DFT results

| compound | symmetry | system | theory | result |
|---|---|---|---|---|
| cesium cadmium phosphate (CsCdPO4) | P2_1 | - | HSE06 | ε_∞ 2.63; refractive index 1.62; linear birefringence 0.020; below-bandgap Fresnel reflectance 0.056; clamped-ion polarisability 10.4 Å³ per formula unit |
| potassium molybdate (K2MoO4) | C2/m | positive charge carriers (holes) | r2SCAN + SOC | S at carrier concentration 1e+18 cm⁻³ and T = 900 K 804 μV/K; S at carrier concentration 1e+19 cm⁻³ and T = 900 K 606 μV/K; S at carrier concentration 1e+20 cm⁻³ and T = 900 K 408 μV/K; S at carrier concentration 1e+21 cm⁻³ and T = 900 K 216 μV/K |
| Sr4AsPBr2 | P2/m | at a temperature of 300 K | r2SCAN+rVV10 | κ_L along a in a single 100 nm grain 1.7 W/(m·K); b-axis κ_ph within one 100 nm crystallite 2.0 W/(m·K); c-axis lattice thermal conductivity of a single 100 nm grain 1.2 W/(m·K) |
| zinc sulfide (ZnS) | P3m1 | - | r2SCAN | peak electromechanical coupling k² of the shear thickness mode 0.4 %; largest effective transverse piezoelectric coefficient of a clamped film 0.16 C/m2; highest piezoelectric harvester figure of merit 0.32 GPa |